Simulation summary

* freestanding Hf0.5Zr0.5O2 membrane with (112) faces and 8 cation layers, derived from the tetragonal P42/nmc polymorph, Miller indices referred to a 3.6 × 3.6 × 5.2 Å cell, alternating Hf and Zr planes, 1 H2O adsorbed per 37 Å² cell on each surface: r2SCAN+rVV10 (remark: not checked against measurements; it may have no barrier to the lower form; sensitive to the arrangement of H; only metastable) mean cation–anion bond length in cation layer 7 (numbered from the higher-vacuum-level side) 2.109 Å, mean cation–anion bond length in cation layer 8 (numbered from the higher-vacuum-level side) 2.082 Å
* vacuum-separated ZrO2 (001) slab containing 12 cation planes and constructed from the non-centrosymmetric orthorhombic structure (space group Pca2_1), 2 adsorbed H2O per face in a 27 Å² cell, negative face given 1 H⁺ taken from the positive face, polar direction c: r2SCAN+rVV10 (remark: not checked against measurements) average nearest-neighbour bond length in cation plane 7 starting from the polarisation's positive face 2.149 Å, average nearest-neighbour bond length in cation plane 8 starting from the polarisation's positive face 2.148 Å, average nearest-neighbour bond length in cation plane 9 starting from the polarisation's positive face 2.148 Å, average nearest-neighbour bond length in cation plane 10 starting from the polarisation's positive face 2.148 Å, average nearest-neighbour bond length in cation plane 11 starting from the polarisation's positive face 2.148 Å, average nearest-neighbour bond length in cation plane 12 starting from the polarisation's positive face 2.147 Å
* a free-standing (101) film of 8 cation layers cut from polar orthorhombic (Pca21) HfO2, polar axis c, with 3 HCl taken up on each face per 36 Å² cell, faces named by its polarization as cut: r2SCAN+rVV10 (remark: not checked against measurements; the film left that phase as it relaxed, and what it became depends on the search) average nearest-neighbour bond length in cation plane 7 starting from the polarisation's positive face 2.112 Å, average nearest-neighbour bond length in cation plane 8 starting from the polarisation's positive face 2.231 Å